Crystal	Space group	Case	Functional	Remark	Average electron effective mass [m_0]
Y3AlN4	Pm-3m	-	HSE06	-	0.11
AuInTe2	Pccm	-	LDA	-	0.37
MgAl2Te4	Ama2	-	HSE06	-	0.21
SnSeCNF	Pnma	-	optPBE-vdW	-	0.69
gamma-cesium lead iodide	-	-	PBEsol	-	0.47
CsPbTlCl6	P312	-	TM	-	1.71
Mg2NiBr6	C2/m	free-standing 2D crystal, 2-layer	r2SCAN+D3(BJ)	-	2.20
magnesium iodide	P3m1	free-standing 2D crystal, 4-layer	r2SCAN+D3(BJ)	-	0.40
SrCaMgP2	Cmc21	-	PBEsol	-	0.33
CaPS3	C2/m	-	LDA	-	0.70
Al2Ga3NP4	C2	-	PBEsol	doubtful	0.32
In3Ga3STe5	Cm	-	r2SCAN+D3(BJ)	-	0.40